At the DFT-r2SCAN level, Sc₃ReO (space group C2/m) shows a mass that the first step takes up as Mg of 5.7 %.
At the DFT-r2SCAN level, Y3ScO (space group Pm-3m) shows a mass that the first step takes up as Mg of 18.5 %.
At the DFT-r2SCAN level, La₃Pb (space group Pm3̄m) shows a mass that the first step takes up as Mg of 1.0 %.
According to DFT-r2SCAN, La₂Ir₂Si (space group C2/c) has a mass that the first step takes up as Mg of 3.5 %.
According to r2SCAN+rVV10, Sr₂Cu₃O₅ (space group Cmmm) has a mass that the first step takes up as Mg of 5.5 %.
According to DFT-r2SCAN, YGa3 (space group Pm-3m) has a mass that the first step takes up as Mg of 1.6 %.
At the DFT-r2SCAN level, Zr₂B (space group R3̄m) shows a mass that the first step takes up as Mg of 18.9 %.
According to DFT-r2SCAN, Zr₃TiN (space group P2₁/m) has a mass that the first step takes up as Mg of 10.9 %.
According to DFT-r2SCAN, ScHf₃ (space group P6₃/mmc) has a mass that the first step takes up as Mg of 3.4 %.
At the DFT-r2SCAN level, MgWRh2 (space group Fm-3m) shows a mass that the first step takes up as Mg of 3.9 %.
According to DFT-r2SCAN, Lu₃Pd₂In₃ (space group P6̄2m) has a mass that the first step takes up as Mg of 2.8 %.
At the DFT-r2SCAN level, Sc₆Co₂Si (space group Immm) shows a mass that the first step takes up as Mg of 5.8 %.
At the DFT-r2SCAN level, Y₂Si (space group Cmcm) shows a mass that the first step takes up as Mg of 3.9 %.
At the DFT-r2SCAN level, Sc₆Sn₂O (space group P3̄m1) shows a mass that the first step takes up as Mg of 4.0 %.